Crystal & Symmetry & Functional & D(E) averaged from about 0.2 eV below to about 0.2 eV above E_F [states/eV per atom] \\
\hline
tetragonal Nb₃Sn₂ & P4/mbm, No. 127 & PBEsol & 0.760 \\